Compound; Space group; Theory; Result
LaGeO2(PO4); P21/c; DFT-r2SCAN; "ρ 5.00 g/cm³; energy relative to the most stable decomposition products 67 meV/atom; cohesive energy (E_coh) 5.88 eV/atom"
Mn13O24P2; I4122; DFT-HSE06; magnetic moment 1.36 μ_B/atom
Zr2CuSi; I41md; DFT-r2SCAN; E_f -0.60 eV/atom
Ru5Nb3B2; P4/mbm; DFT-r2SCAN; cell volume per atom 13.3 Å^3/atom
InWN3; R-3; DFT-r2SCAN; "ρ 9.37 g/cm³; cohesive energy (E_coh) 5.18 eV/atom"
Cu2HfO4; P-1; DFT-r2SCAN; cell volume per atom 10.9 Å^3/atom
WBe3N4; Pmn21; the RPA on formation and cohesion (on r2SCAN's orbitals); "E_f (RPA) -0.87 eV/atom; RPA atomization energy per atom 5.51 eV/atom"
LaTlTe2; Fm-3m; HSE06 with spin-orbit coupling; "HSE06 direct–fundamental gap difference including SOC 0.27 eV; decrease in the HSE06 bandgap on including SOC 0.14 eV"